Calculated properties

Task: estimate the r2SCAN ΔSCF on r2SCAN+rVV10 geometries result for a surface W atom (bonded to H, O and 10 W; 1.1 Å below the adsorbate-free surface's top heavy atom) beside the adsorbed product of the step N2H4 → NHNH2* + H* (N2H4 dissociates at a bond to H) on W(110), with half a layer of O in threefold hollows (2×1) (coverage 0.88 per nm²) (remark: its lab check passed, but had no case like this; the product may have lower forms).
Answer: W 4f7/2 BE (vs. E<sub>F</sub>, one-point calibration to experiment) 31.59 eV, W 4f7/2 core-level shift with respect to the substrate line 0.19 eV, initial-state W 4f7/2 chemical shift referenced to the substrate signal 0.31 eV and core-hole screening contribution to the W 4f7/2 BE shift relative to the substrate signal -0.12 eV